{"formula": "trigonal Bi4Sb3Te", "sg": "P-3m1, trigonal", "xc": "r2SCAN+rVV10", "net moment [μB per atom]": 0.0}
{"formula": "trigonal lead iridium oxide PbIr2O6", "sg": "P-31m, trigonal", "xc": "r2SCAN", "net moment [μB per atom]": 0.2}
{"formula": "orthorhombic La-Cu-Ag compound La2CuAg", "sg": "Amm2, orthorhombic", "xc": "r2SCAN", "remark": "the magnetic order is undecided", "net moment [μB per atom]": 0.1}
{"formula": "orthorhombic niobium molybdenum boride NbMoB", "sg": "Cmcm, orthorhombic", "xc": "r2SCAN", "net moment [μB per atom]": 0.0}
{"formula": "ScCu3Al2", "sg": "P-3m1", "xc": "r2SCAN", "net moment [μB per atom]": 0.0}
{"formula": "ErO(OH)", "sg": "P21/m", "xc": "r2SCAN+rVV10", "remark": "4f moments left out", "net moment [μB per atom]": 0.0}
{"formula": "tetragonal cerium magnesium nitride Ce4MgN5", "sg": "I4/m, tetragonal", "xc": "r2SCAN", "net moment [μB per atom]": 0.3}
{"formula": "orthorhombic La-Pd-Sn compound LaPdSn3", "sg": "Cmmm, orthorhombic", "xc": "r2SCAN", "net moment [μB per atom]": 0.0}
{"formula": "orthorhombic Mg2OS", "sg": "Pmmn, orthorhombic", "xc": "r2SCAN", "net moment [μB per atom]": 0.0}
{"formula": "tetragonal barium strontium tin oxide Ba2SrSn2O7", "sg": "I4/mmm, tetragonal", "xc": "r2SCAN", "net moment [μB per atom]": 0.0}
{"formula": "orthorhombic potassium magnesium telluride K2MgTe2", "sg": "Ibam, orthorhombic", "xc": "r2SCAN", "net moment [μB per atom]": 0.0}
{"formula": "orthorhombic praseodymium silver arsenide PrAgAs2", "sg": "Pnma, orthorhombic", "xc": "r2SCAN", "remark": "4f moments left out", "net moment [μB per atom]": 0.0}